Computed values

crystal  space group  functional  lowest optical phonon frequency at Γ (imaginary shown as negative) [cm⁻¹]
HfPtSi  P2_1/m, #11  PET-OMat-S (machine-learned potential)  59.82